formula	case	theory	remark	standard reduction potential vs SHE [V]
aqueous half-reaction [RuF2(H2O)4]²⁺ + e⁻ ⇌ [RuF2(H2O)4]⁺	-	r²SCAN-D4/SMD//B3LYP-D4 with no outer waters and a literature proton hydration energy	the same calculation in ωB97M-V/SMD missed its lab check; the method's mean absolute error on like measurements is 0.26 V	1.12
aqueous half-reaction [Fe(NH3)3(H2O)3]³⁺ + e⁻ ⇌ [Fe(NH3)3(H2O)3]²⁺	-	ωB97M-V/C-PCM//B3LYP-D4 with no outer waters and a literature proton hydration energy	the same calculation in ωB97M-V/SMD missed its lab check	1.90
aqueous half-reaction [MoOF(OH)2(H2O)2] + H⁺ + e⁻ ⇌ [MoF(OH)3(H2O)2]	-	r²SCAN-D4/SMD//B3LYP-D4 with no outer waters	the same calculation in ωB97M-V/SMD missed its lab check; the method's mean absolute error on like measurements is 0.26 V	-0.61
aqueous half-reaction [SnF3(OH)(H2O)2] + 2 e⁻ ⇌ [SnF3(OH)]²⁻ + 2 H2O	-	ωB97M-V/SMD//B3LYP-D4 with 12 explicit outer waters	the method's mean absolute error on like measurements is 0.19 V	-0.27
aqueous half-reaction [Au(OH)3(H2O)] + 2 H⁺ + 2 e⁻ ⇌ [Au(OH)(H2O)] + 2 H2O	-	DLPNO-CCSD(T)/CBS//B3LYP-D4 plus ωB97M-V/SMD solvation with no outer waters	the same calculation in ωB97M-V/SMD missed its lab check; the method's mean absolute error on like measurements is 0.29 V	1.35
aqueous half-reaction [Pd(OH)4(H2O)2] + 2 H⁺ + 2 e⁻ ⇌ [Pd(OH)2(H2O)2] + 2 H2O	-	DLPNO-CCSD(T)/CBS//B3LYP-D4 plus ωB97M-V/SMD solvation with no outer waters	the same calculation in ωB97M-V/SMD missed its lab check; the method's mean absolute error on like measurements is 0.29 V	1.58
the aqueous half-reaction [Ru(C3H4N2)(H2O)5]³⁺ + e⁻ ⇌ [Ru(C3H4N2)(H2O)5]²⁺	ligand, in any protonation state: pyrazole	r²SCAN-D4/SMD//B3LYP-D4 with no outer waters and a literature proton hydration energy	the same calculation in ωB97M-V/SMD missed its lab check; the method's mean absolute error on like measurements is 0.26 V	0.47
aqueous half-reaction [FeCl(H2O)5]²⁺ + e⁻ ⇌ [FeCl(H2O)5]⁺	-	LC-ωPBE-D3(BJ)/SMD//B3LYP-D4 with no outer waters and a literature proton hydration energy	the same calculation in ωB97M-V/SMD missed its lab check; the method's mean absolute error on like measurements is 0.44 V	1.53
aqueous half-reaction [Mn(OH)3(H2O)3] + H⁺ + e⁻ ⇌ [Mn(OH)2(H2O)3] + H2O	-	ωB97M-V/C-PCM//B3LYP-D4 with no outer waters	the same calculation in ωB97M-V/SMD missed its lab check	0.66
the aqueous half-reaction [WO3(OH)]⁻ + 2 H2O + H⁺ + e⁻ ⇌ [WO(OH)4(H2O)]⁻	-	ωB97M-V/C-PCM//B3LYP-D4 with no outer waters	the same calculation in ωB97M-V/SMD missed its lab check	-0.54
aqueous half-reaction [MoF3(OH)2(H2O)]⁻ + H⁺ + e⁻ ⇌ [MoF3(OH)(H2O)2]⁻	-	r²SCAN-D4/SMD//B3LYP-D4 with no outer waters	the same calculation in ωB97M-V/SMD missed its lab check; the method's mean absolute error on like measurements is 0.26 V	-0.76
the aqueous half-reaction [NiF2(H2O)4]⁺ + e⁻ ⇌ [NiF2(H2O)4]	-	LC-ωPBE-D3(BJ)/SMD//B3LYP-D4 with no outer waters and a literature proton hydration energy	the same calculation in ωB97M-V/SMD missed its lab check; the method's mean absolute error on like measurements is 0.44 V	2.32
aqueous half-reaction [AsO(OH)3] + 2 H⁺ + 2 e⁻ ⇌ [As(OH)3] + H2O	-	ωB97M-V/SMD//B3LYP-D4 with 12 explicit outer waters plus a DLPNO-CCSD(T) correction found without them	the method's mean absolute error on like measurements is 0.09 V; a structure keeps a stray imaginary mode	0.46
the aqueous half-reaction [WO(OH)2(H2O)3]⁺ + e⁻ ⇌ [W(OH)4(H2O)2]	-	ωB97M-V/SMD//B3LYP-D4 with no outer waters and a literature proton hydration energy	this method missed its lab check; the method's mean absolute error on like measurements is 0.49 V	-0.71
aqueous half-reaction [Ru(NH3)6]³⁺ + e⁻ ⇌ [Ru(NH3)6]²⁺	-	r²SCAN-D4/SMD//B3LYP-D4 with 12 explicit outer waters	the method's mean absolute error on like measurements is 0.30 V	-0.04
[Co(SO$_4$)(H$_2$O)$_5$]⁺(aq)/[Co(SO$_4$)(H$_2$O)$_5$](aq) half-cell	ligand, in any protonation state: sulfate	r²SCAN-D4/SMD//B3LYP-D4 with 12 explicit outer waters	the method's mean absolute error on like measurements is 0.30 V	0.97
the aqueous half-reaction [Ni(OH)2(H2O)4]⁺ + e⁻ ⇌ [Ni(OH)2(H2O)4]	-	ωB97M-V/SMD//B3LYP-D4 with no outer waters and a literature proton hydration energy	this method missed its lab check; the method's mean absolute error on like measurements is 0.49 V	1.62
aqueous half-reaction [RuO(H2O)5]²⁺ + H⁺ + e⁻ ⇌ [Ru(OH)(H2O)5]²⁺	-	PBE0-D3(BJ)/SMD//B3LYP-D4 with 12 explicit outer waters	the method's mean absolute error on like measurements is 0.19 V	1.08
aqueous half-reaction [RuF(H2O)5]³⁺ + e⁻ ⇌ [RuF(H2O)5]²⁺	-	ωB97M-V/SMD//B3LYP-D4 with 12 explicit outer waters	the method's mean absolute error on like measurements is 0.19 V	1.61
the aqueous half-reaction [PtCl3(OH)(H2O)2] + 2 e⁻ ⇌ [PtCl3(OH)]²⁻ + 2 H2O	-	ωB97M-V/SMD//B3LYP-D4 with no outer waters and a literature proton hydration energy	this method missed its lab check; the method's mean absolute error on like measurements is 0.49 V	1.04
the aqueous half-reaction [Fe(C5H7O2)(H2O)4]²⁺ + e⁻ ⇌ [Fe(C5H7O2)(H2O)4]⁺	ligand, in any protonation state: acetylacetonate	r²SCAN-D4/SMD//B3LYP-D4 with no outer waters and a literature proton hydration energy	the same calculation in ωB97M-V/SMD missed its lab check; the method's mean absolute error on like measurements is 0.26 V	0.50
aqueous half-reaction [MoO2Cl2(H2O)2] + e⁻ ⇌ [MoOCl2(OH)2(H2O)]⁻	-	LC-ωPBE-D3(BJ)/SMD//B3LYP-D4 with no outer waters and a literature proton hydration energy	the same calculation in ωB97M-V/SMD missed its lab check; the method's mean absolute error on like measurements is 0.44 V	0.51
aqueous half-reaction [MoOCl2(OH)(H2O)2] + H⁺ + e⁻ ⇌ [MoOCl2(H2O)3]	-	PBE0-D3(BJ)/SMD//B3LYP-D4 with no outer waters	the same calculation in ωB97M-V/SMD missed its lab check; the method's mean absolute error on like measurements is 0.38 V	-0.22
aqueous half-reaction [MoOF2(OH)(H2O)2] + e⁻ ⇌ [MoF2(OH)3(H2O)]⁻	-	ωB97M-V/C-PCM//B3LYP-D4 with no outer waters and a literature proton hydration energy	the same calculation in ωB97M-V/SMD missed its lab check; a structure keeps a stray imaginary mode	-0.28